{"formula": "hydroxylated (-111) face of monoclinic-phase ZrO2 bearing 4.5 bridging OH groups per square nanometer", "case": "S atom (bonded to 2 H, and to Zr of the surface; donating an H bond to O) of intact adsorbed H2S, coverage 0.75 per nm²", "xc": "r2SCAN+rVV10", "remark": "at best metastable, as a reacted form is lower", "shortest S–H bond length [Å]": 1.35, "distance from S to its farthest bonded H neighbor [Å]": 1.36, "adsorbate–surface S–Zr bond length [Å]": 2.93, "H···O distance of the donated hydrogen bond [Å]": 1.97, "height h above the top non-H atom of the adsorbate-free slab [Å]": 1.3}